First-principles data

| compound | symmetry | case | method | remark | calculated energy gap [eV] | observed |
|---|---|---|---|---|---|---|
| CaPS3 | R-3 | - | HSE06+D3 | - | 3.90 | - |
| Pb2CdHgSe4 | P3m1 | - | DFT-HSE06 | - | 1.09 | - |
| Fe3Al5 | P4/mmm | - | r2SCAN+SOC | - | 0.00 | - |
| Tl3SeO3F3 | R3 | on the lattice of Tl3TeO3F3 | DFT-HSE06 | - | 3.57 | - |
| monoclinic GaAlBSb3 | Cm | - | AK13 | - | 0.64 | - |
| Rh2O3(II)-type Fe2O3 | Pbcn | - | DFT-PBEsol | - | 0.00 | Fe2O3 (hematite, R-3c): band gap 2.1 eV (n-type) |
| rhombohedral CsKO8BrCl | R3m | - | DFT-HSE06 | - | 5.86 | - |
| ScTaFeGe2 | C2/m | on the lattice of ScZrFeGe2 | r2SCAN+rVV10 | - | 0.00 | - |
| monoclinic PdSnTeSe3 | P21 | - | DFT-HSE06 | - | 0.50 | - |
| C8H10ClNO | P-1 | - | HSE06+D3 | - | 3.98 | - |
| monoclinic Mg2GeSiO6 | Cc | -1.2% uniaxial strain along [001] | DFT-PBEsol | - | 3.33 | - |
| SrO2 | Pnma | +0.8% biaxial strain in the (001) plane | TPSSh | - | 4.06 | - |
| orthorhombic IrCuAl2 | Cmme | -1.6% uniaxial strain along [010] | DFT (LDA) | - | 0.00 | - |
| trigonal Ti3MoAl2 | P-3m1 | - | DFT-HSE06 | - | 0.00 | - |
| tetragonal Ti3Pd5 | P4/mmm | +1.2% uniaxial strain along [100] | optB88-vdW | - | 0.00 | - |
| tetragonal RhPdAs | P4/nmm | - | DFT-HSE06 | - | 0.00 | - |
| tetragonal AgInSe2 | P42/m | - | DD-r2SCANH | - | 3.98 | AgInSe2 (chalcopyrite, I-42d): band gap 1.24 eV (300 K) |
| tetragonal Ni4AgAl5 | P4/mmm | - | MS-PBEl | - | 0.00 | - |
| monoclinic CsKTi2O12I2 | C2 | +0.8% biaxial strain in the (001) plane | GW (G0W0@PBE) | - | 4.33 | - |
| W3MoSe6Te2 | Pmm2 | - | HSE06@PBE | - | 1.28 | - |
| W18O49 | P2/m | +1.5% biaxial strain in the (001) plane | DFT-PBEsol | - | 0.00 | - |
| hexagonal CoN | P-6m2 | - | DFT-HSE06 | - | 0.00 | - |
| CoNiHf3Si4 | Cm | - | DFT-HSE06 | - | 0.00 | - |
| NiAlCl6 | C2/m | +4.5% biaxial strain in the (100) plane, other dimensions held | r2SCAN+rVV10 | doubtful: the gap is so narrow that the bands may be crossed or inverted | 0.10 | - |